DFT results

When Mg$_{4}$NiRh$_{6}$As$_{6}$ (P4$_{2}$/mmc) is calculated with r2SCAN, the mass density is 7.77 g/cm3, the ΔE vs. competing phases is 6 meV per atom, the cohesive energy (E$_{coh}$) is 4.27 eV atom⁻¹ and the N(E$_{F}$) is 0.36 per eV per atom.
When CrNiP$_{2}$ (P6$_{3}$/mmc) is calculated with r2SCAN, the mass density is 5.72 g/cm3, the ΔE vs. competing phases is 106 meV per atom, the cohesive energy (E$_{coh}$) is 4.16 eV atom⁻¹ and the N(E$_{F}$) is 0.40 per eV per atom.
When Ti$_{4}$Hg$_{2}$Zn$_{3}$ (I4/mmm) is calculated with r2SCAN, the mass density is 8.65 g/cm3, the ΔE vs. competing phases is 41 meV per atom, the cohesive energy (E$_{coh}$) is 2.84 eV atom⁻¹ and the N(E$_{F}$) is 0.45 per eV per atom.
We ran r2SCAN on Cu$_{5}$Ta$_{4}$O$_{12}$ (C2/m) and found that its mass density is 7.24 g/cm3, its ΔE vs. competing phases is 114 meV per atom, its cohesive energy (E$_{coh}$) is 6.16 eV atom⁻¹ and its N(E$_{F}$) is 0.04 per eV per atom.